Simulation summary

At the r2SCAN+rVV10 level, the band of the bend of OH bonded to Si (the lower in wavenumber of 2 such; one mode per cell) at the reacting site after the step O-SiHCl2* + H2O → O-SiHCl(OH)* + HCl (earlier: SiHCl3 binds at O-H and loses Cl as HCl) on amorphous SiO2 surface with 4.1 OH groups per nm² (cell area 1.5 nm²) (remark: not checked against measurements; one small patch, and a learned potential made the glass; the product may have lower forms) shows a per-cell infrared absorption intensity for light polarized normal to the surface of 39 km/mol.